| Crystal | System | Theory | Remark | Soft-mode frequency along a [cm-1] | Soft-mode frequency along b [cm-1] | Soft-mode frequency along c [cm-1] | Soft-mode share of the ionic permittivity along a | Soft-mode share of the ionic permittivity along b | Soft-mode share of the ionic permittivity along c |
|---|---|---|---|---|---|---|---|---|---|
| C-doped SrHfO₃ perovskite (1 C replacing Hf per 8 f.u.) | stress-free cell, P1, pseudocubic setting with a ≤ b ≤ c | DFT-PBEsol | the same calculation in r2SCAN+rVV10 missed its lab check | 242 | 196 | 51 | 0.14 | 0.09 | 0.08 |
| In-doped rutile TiO₂ with 2 In replacing Ti and 1 O vacancy per 24 formula units | lowest-energy arrangement identified, zero stress, space group P1, ideal rutile cell setting with a ≤ b | DFT (LDA) | the same calculation in r2SCAN+rVV10 missed its lab check; the rutile cell can't hold a distortion that may lower it; the cell is polar, so this may be a frozen ferroelectric's response; undoped rutile TiO2 comes out much too soft | 35 | 35 | 70 | 0.52 | 0.56 | 0.10 |